DFT results

Crystal, Space group, Theory, Theoretical electronic band gap [eV], experiment
As3 Sb1 Th3, #198, DFT-HSE06, 0.4, -
cadmium diarsenide, #98, DFT-HSE06, 0.9, band gap 1.0 eV (298 K)
La1 Nb3 O12 Sr3 Zr1, #15, DFT-r2SCAN, 0.0, -
HfZrSnO6, P21/c, r2SCAN+rVV10, 2.6, -